crystal, system, method, remark, result
amorphous Al2O3 with 7.2 OH per nm², "reaction WF6 → WF5* + F* at a full inhibitor layer of bis(dimethylamino)dimethylsilane (bound by SiMe2(NMe2)2 + H* → SiC4H12N* + C2H7N; 1.8 per nm²), 1.11 nm² cell, gas at 10 Pa", transition-state theory on rev-vdW-DF2//r2SCAN+rVV10, "not checked against measurements; a product has no bond to the surface, and might desorb; a surface atom is drawn up, over an unknown barrier; from a constrained structure, not a true saddle; one patch of a glass that a learned potential made; other bonds change too; the slab has a lower form; the top may be a constrained point on the way into the layer; with estimated vibrations", "common logarithm of the net per-site reaction rate in s⁻¹ at 250 °C, competition from other reactions ignored -1.2; common logarithm of the net per-site reaction rate in s⁻¹ at 400 °C, competition from other reactions ignored -1.0; common logarithm of the net per-site reaction rate in s⁻¹ at 550 °C, competition from other reactions ignored -1.8"
bare Ru(0001), "reaction Ru(EtCp)2 → C14H17Ru* + H* (by C-H scission; Ru(EtCp)2 = bis(ethylcyclopentadienyl)ruthenium) at a full inhibitor layer of 1,3-dimethylimidazol-2-ylidene (bound by IMe → C5H7N2* + ½ H2; 3.8 per nm²), 1.57 nm² cell, gas at 10 Pa", transition-state theory on optB88-vdW//r2SCAN+rVV10, not checked against measurements; a higher saddle may lie on the way; assumes that the H is carried off; with estimated vibrations, "common logarithm of the net per-site reaction rate in s⁻¹ at 150 °C, competition from other reactions ignored -26.1; common logarithm of the net per-site reaction rate in s⁻¹ at 250 °C, competition from other reactions ignored -21.4; common logarithm of the net per-site reaction rate in s⁻¹ at 350 °C, competition from other reactions ignored -18.2"
OH-terminated amorphous SiO₂ (4.1 OH nm⁻²), "reaction [C6H4N3]* + MoO2Cl2 → Cl* + [C6H4N3]MoO2Cl at a full inhibitor layer of benzotriazole (bound by benzotriazole + OH* → C6H4N3* + H2O; 2.1 per nm²), less one molecule per cell,, cell footprint 1.45 nm², gas pressure set to 10 Pa", transition-state theory on ωB97M-V//r2SCAN+rVV10, not checked against measurements; an unconfirmed saddle; one patch of a glass that a learned potential made; the reference layer relaxed to a lower form; the separated products may be too high; the slab has a lower form; with estimated vibrations, "common logarithm of the net per-site reaction rate in s⁻¹ at 250 °C, competition from other reactions ignored -6.3; common logarithm of the net per-site reaction rate in s⁻¹ at 400 °C, competition from other reactions ignored -5.0; common logarithm of the net per-site reaction rate in s⁻¹ at 550 °C, competition from other reactions ignored -4.1"
clean TiN (100) facet, "reaction RuCp2 → C10H9Ru* + H* (by C-H scission, with the H going to the surface's N; RuCp2 = bis(cyclopentadienyl)ruthenium) at a full inhibitor layer of pyridine (bound by pyridine → C5H4N* + ½ H2; 4.5 per nm²), cell footprint 1.78 nm², gas pressure set to 10 Pa", transition-state theory on rev-vdW-DF2//r2SCAN+rVV10, "not checked against measurements; from a constrained structure, not a true saddle; the final products' energy is unknown; with estimated vibrations", "common logarithm of the net per-site reaction rate in s⁻¹ at 150 °C, competition from other reactions ignored -42.4; common logarithm of the net per-site reaction rate in s⁻¹ at 250 °C, competition from other reactions ignored -34.2; common logarithm of the net per-site reaction rate in s⁻¹ at 350 °C, competition from other reactions ignored -28.7"
"OH-covered m-HfO₂(1̄11) (terminal hydroxyls: 2.3 nm⁻², bridging hydroxyls: 2.3 nm⁻²)", "reaction O-H* + MoO2Cl2 → O-MoO2Cl* + HCl, cell footprint 1.31 nm², gas pressure set to 10 Pa", transition-state theory on HSE06-D3(BJ)//r2SCAN+rVV10, r2SCAN+rVV10 missed its lab check on sticking probabilities; a lower path may exist; with estimated vibrations, "common logarithm of the net per-site reaction rate in s⁻¹ at 150 °C, competition from other reactions ignored 4.3; common logarithm of the net per-site reaction rate in s⁻¹ at 250 °C, competition from other reactions ignored 4.2; common logarithm of the net per-site reaction rate in s⁻¹ at 350 °C, competition from other reactions ignored 4.2; common logarithm of the net per-site reaction rate in s⁻¹ at 450 °C, competition from other reactions ignored 4.1"
bare (110) face of molybdenum, "reaction Mo(NtBu)2(NMe2)2 → Mo(NtBu)(NMe2)2* + NtBu* (Mo(NtBu)2(NMe2)2 = bis(tert-butylimido)bis(dimethylamido)molybdenum) at a full inhibitor layer of butanethiol (bound by BuSH → C4H9S* + ½ H2; 5.9 per nm²), less one molecule per cell,, cell footprint 1.54 nm², gas pressure set to 10 Pa", transition-state theory on rev-vdW-DF2//r2SCAN+rVV10, "not checked against measurements; a surface atom is drawn up, over an unknown barrier; from a constrained structure, not a true saddle; its electronic state is in doubt; the final products' energy is unknown; with estimated vibrations", "common logarithm of the net per-site reaction rate in s⁻¹ at 150 °C, competition from other reactions ignored -78.9; common logarithm of the net per-site reaction rate in s⁻¹ at 250 °C, competition from other reactions ignored -65.1; common logarithm of the net per-site reaction rate in s⁻¹ at 350 °C, competition from other reactions ignored -55.6"
a-Si₃N₄ with an areal density of 4.3 per nm² for NH₂ and 4.3 per nm² for NH, "reaction N-H* + Ru(chd)(CO)3 → N-Ru(CO)3(chd·H)* (Ru(chd)(CO)3 = tricarbonyl(1,3-cyclohexadiene)ruthenium), cell footprint 1.16 nm², gas pressure set to 10 Pa", transition-state theory on ωB97M-V//r2SCAN+rVV10, "r2SCAN+rVV10 missed its lab check on sticking probabilities; a lower path may exist; its edge-sharing tetrahedra may be unusually reactive; one patch of a glass that a learned potential made; the product can fall back, so it assumes a further step that takes 1 s; the slab has a lower form; with estimated vibrations", "common logarithm of the net per-site reaction rate in s⁻¹ at 150 °C, competition from other reactions ignored -20.8; common logarithm of the net per-site reaction rate in s⁻¹ at 250 °C, competition from other reactions ignored -19.1; common logarithm of the net per-site reaction rate in s⁻¹ at 350 °C, competition from other reactions ignored -18.2; common logarithm of the net per-site reaction rate in s⁻¹ at 450 °C, competition from other reactions ignored -17.6"
OH-terminated amorphous TiO₂ (4.1 OH nm⁻²), "reaction O-H* + Ru(tmm)(CO)3 → O-Ru(CO)3(tmm·H)* (Ru(tmm)(CO)3 = tricarbonyl(trimethylenemethane)ruthenium) at a full inhibitor layer of trimethoxy(propyl)silane (bound by Si(nPr)(OMe)3 + H* → SiC5H13O2* + CH4O; 2.0 per nm²), cell footprint 1.46 nm², gas pressure set to 10 Pa", transition-state theory on optB88-vdW//r2SCAN+rVV10, "not checked against measurements; one patch of a glass that a learned potential made; the product can fall back, so it assumes a further step that takes 1 s; with estimated vibrations", "common logarithm of the net per-site reaction rate in s⁻¹ at 150 °C, competition from other reactions ignored -14.7; common logarithm of the net per-site reaction rate in s⁻¹ at 250 °C, competition from other reactions ignored -12.1; common logarithm of the net per-site reaction rate in s⁻¹ at 350 °C, competition from other reactions ignored -11.2"
bare W(110), "reaction Hf(NO3)4 → HfN3O10* + O* + NO* (in which further bonds part too), 1.13 nm² cell, gas at 10 Pa", transition-state theory on r2SCAN+rVV10, "this method missed its lab check on sticking probabilities; a lower, reacted state exists; an upper limit; no saddle was found; other bonds change too", "common logarithm of the net per-site reaction rate in s⁻¹ at 150 °C, competition from other reactions ignored 4.1; common logarithm of the net per-site reaction rate in s⁻¹ at 250 °C, competition from other reactions ignored 4.0; common logarithm of the net per-site reaction rate in s⁻¹ at 350 °C, competition from other reactions ignored 4.0; common logarithm of the net per-site reaction rate in s⁻¹ at 450 °C, competition from other reactions ignored 4.0"
bare Cu(111), "reaction Hf(OtBu)4 → C16H35HfO4* + H* (by C-H scission; Hf(OtBu)4 = tetrakis(tert-butoxo)hafnium) at a full inhibitor layer of butanethiol (bound by BuSH → C4H9S* + ½ H2; 6.1 per nm²), less one molecule per cell,, 1.48 nm² cell, gas at 10 Pa", transition-state theory on rev-vdW-DF2//r2SCAN+rVV10, "not checked against measurements; a surface atom is drawn up, over an unknown barrier; an unconfirmed saddle; assumes that the H is carried off; with estimated vibrations", "common logarithm of the net per-site reaction rate in s⁻¹ at 150 °C, competition from other reactions ignored -26.9; common logarithm of the net per-site reaction rate in s⁻¹ at 250 °C, competition from other reactions ignored -22.8; common logarithm of the net per-site reaction rate in s⁻¹ at 350 °C, competition from other reactions ignored -20.0"
"Ge(100)-2×1:H, with a single H on every dimer atom", "reaction BuSH → SBu* + H* (by S-H scission; BuSH = butanethiol), cell footprint 1.28 nm², gas pressure set to 10 Pa", transition-state theory on optB88-vdW//r2SCAN+rVV10, "r2SCAN+rVV10 missed its lab check on sticking probabilities; the product can fall back, so it assumes a further step that takes 1 s", "common logarithm of the net per-site reaction rate in s⁻¹ at 150 °C, competition from other reactions ignored -8.8; common logarithm of the net per-site reaction rate in s⁻¹ at 250 °C, competition from other reactions ignored -8.9; common logarithm of the net per-site reaction rate in s⁻¹ at 350 °C, competition from other reactions ignored -9.6; common logarithm of the net per-site reaction rate in s⁻¹ at 450 °C, competition from other reactions ignored -10.2"
"OH-covered Cu₂O(100) (5.6 bridging OH per nm²), a model for native Cu oxide", "reaction O-H* + Hf(NMe2)4 → O-Hf(NMe2)3* + HNMe2 (Hf(NMe2)4 = tetrakis(dimethylamido)hafnium) at a full inhibitor layer of bis(dimethylamino)dimethylsilane (bound by SiMe2(NMe2)2 + H* → SiC4H12N* + C2H7N; 1.4 per nm²), less one molecule per cell,, cell footprint 1.43 nm², gas pressure set to 10 Pa", transition-state theory on rev-vdW-DF2//r2SCAN+rVV10, not checked against measurements; an unconfirmed saddle; the separated products may be too high; with estimated vibrations, "common logarithm of the net per-site reaction rate in s⁻¹ at 150 °C, competition from other reactions ignored 4.1; common logarithm of the net per-site reaction rate in s⁻¹ at 250 °C, competition from other reactions ignored 3.8; common logarithm of the net per-site reaction rate in s⁻¹ at 350 °C, competition from other reactions ignored 2.6"
"Si(100)-2×1:H, with a single H on every dimer atom", "reaction Si-H* + Ru(cymene)(chd) → Si-Ru(cymene)(chd·H)* (Ru(cymene)(chd) = (1,3-cyclohexadiene)(p-cymene)ruthenium), cell footprint 1.18 nm², gas pressure set to 10 Pa", transition-state theory on rev-vdW-DF2//r2SCAN+rVV10, "this method missed its lab check on sticking probabilities; a lower path may exist; crowded by its periodic images; the path runs on past a lower product; the product can fall back, so it assumes a further step that takes 1 s; the saddle covers only part of the step; with estimated vibrations", "common logarithm of the net per-site reaction rate in s⁻¹ at 150 °C, competition from other reactions ignored -10.0; common logarithm of the net per-site reaction rate in s⁻¹ at 250 °C, competition from other reactions ignored -8.6; common logarithm of the net per-site reaction rate in s⁻¹ at 350 °C, competition from other reactions ignored -9.2; common logarithm of the net per-site reaction rate in s⁻¹ at 450 °C, competition from other reactions ignored -9.9"
w-CoO(0001) with a bridging OH density of 5.7 × 10¹⁴ cm⁻² (Co native oxide model), "reaction MoCl5 → MoCl4* + Cl* at a full inhibitor layer of acetylacetone (enol) (bound by Hacac + OH* → C5H7O2* + H2O; 2.8 per nm²), less one molecule per cell,, cell footprint 1.40 nm², gas pressure set to 10 Pa", transition-state theory on r2SCAN+rVV10, "not checked against measurements; a product has no bond to the surface, and might desorb; a surface atom is drawn up, over an unknown barrier; the product can fall back, so it assumes a further step that takes 1 s; with estimated vibrations", "common logarithm of the net per-site reaction rate in s⁻¹ at 250 °C, competition from other reactions ignored -10.2; common logarithm of the net per-site reaction rate in s⁻¹ at 400 °C, competition from other reactions ignored -7.8; common logarithm of the net per-site reaction rate in s⁻¹ at 550 °C, competition from other reactions ignored -6.3"
clean C54-TiSi₂(001), "reaction C2H3O2* → C2H3O* + O* at a full inhibitor layer of acetic acid (bound by AcOH → C2H3O2* + H*; 3.2 per nm²), 1.57 nm² surface unit cell", transition-state theory on rev-vdW-DF2//r2SCAN+rVV10, "r2SCAN+rVV10 missed its lab check on layers' densities and losses; faster ways of decomposing weren't searched; no saddle was found; the product can fall back, so it assumes a further step that takes 1 s; the products may lie far above their lowest places; the slab has a lower form", "common logarithm of the net per-site reaction rate in s⁻¹ at 150 °C, competition from other reactions ignored -1.4; common logarithm of the net per-site reaction rate in s⁻¹ at 250 °C, competition from other reactions ignored -1.1; common logarithm of the net per-site reaction rate in s⁻¹ at 350 °C, competition from other reactions ignored -0.9; common logarithm of the net per-site reaction rate in s⁻¹ at 450 °C, competition from other reactions ignored -0.8"
OH-terminated amorphous Ta₂O₅ (4.7 OH nm⁻²), "reaction Ru(tmm)(CO)3 → Ru(tmm)(CO)2* + CO (Ru(tmm)(CO)3 = tricarbonyl(trimethylenemethane)ruthenium) at a full inhibitor layer of ethanol (bound by EtOH + OH* → C2H5O* + H2O; 4.7 per nm²), cell footprint 1.27 nm², gas pressure set to 10 Pa", transition-state theory on r2SCAN+rVV10, "not checked against measurements; a surface atom is drawn up, over an unknown barrier; from a constrained structure, not a true saddle; one patch of a glass that a learned potential made; the final products' energy is unknown; the slab has a lower form; with estimated vibrations", "common logarithm of the net per-site reaction rate in s⁻¹ at 150 °C, competition from other reactions ignored -38.8; common logarithm of the net per-site reaction rate in s⁻¹ at 250 °C, competition from other reactions ignored -31.6; common logarithm of the net per-site reaction rate in s⁻¹ at 350 °C, competition from other reactions ignored -26.6"
"hydroxylated monoclinic ZrO2(-111), with 4.5 bridging OH per nm²", "reaction C5H7O2* + H2 → Hacac + H* at a full inhibitor layer of acetylacetone (enol) (bound by Hacac + OH* → C5H7O2* + H2O; 3.0 per nm²), 1.33 nm² cell, gas at 10 Pa", transition-state theory on r2SCAN+rVV10, this method missed its lab check on layers' densities and losses; the loss may only thin the layer, "common logarithm of the net per-site reaction rate in s⁻¹ at 150 °C, competition from other reactions ignored -24.6; common logarithm of the net per-site reaction rate in s⁻¹ at 250 °C, competition from other reactions ignored -19.1; common logarithm of the net per-site reaction rate in s⁻¹ at 350 °C, competition from other reactions ignored -15.5; common logarithm of the net per-site reaction rate in s⁻¹ at 450 °C, competition from other reactions ignored -12.9"
bare (0001) face of cobalt, "reaction [C5H7O2]* + MoCl5 → Cl* + [C5H7O2]MoCl4* at a full inhibitor layer of acetylacetone (enol) (bound by Hacac → C5H7O2* + ½ H2; 2.7 per nm²), cell footprint 1.47 nm², gas pressure set to 10 Pa", transition-state theory on optB88-vdW//r2SCAN+rVV10, "not checked against measurements; each molecule is taken to wait as the bound ion; from a constrained structure, not a true saddle; the adsorbed precursor is ionized, so this holds only at about one per cell; the product can fall back, so it assumes a further step that takes 1 s; the rate leaves out the wait in a deeper state, so may be far too fast; the top may be a constrained point on the way into the layer; with estimated vibrations", "common logarithm of the net per-site reaction rate in s⁻¹ at 250 °C, competition from other reactions ignored -8.0; common logarithm of the net per-site reaction rate in s⁻¹ at 400 °C, competition from other reactions ignored -4.6; common logarithm of the net per-site reaction rate in s⁻¹ at 550 °C, competition from other reactions ignored -5.6"
OH-terminated amorphous InGaZnO₄ (6.9 OH nm⁻²), "reaction MoO2Cl2 → MoO2Cl* + Cl* at a full inhibitor layer of aniline (bound by aniline + OH* → C6H6N* + H2O; 4.3 per nm²), less one molecule per cell,, cell footprint 1.16 nm², gas pressure set to 10 Pa", transition-state theory on r2SCAN+rVV10, "not checked against measurements; one patch of a glass that a learned potential made; the product can fall back, so it assumes a further step that takes 1 s; the slab has a lower form; with estimated vibrations", "common logarithm of the net per-site reaction rate in s⁻¹ at 250 °C, competition from other reactions ignored -5.9; common logarithm of the net per-site reaction rate in s⁻¹ at 400 °C, competition from other reactions ignored -7.5; common logarithm of the net per-site reaction rate in s⁻¹ at 550 °C, competition from other reactions ignored -8.5"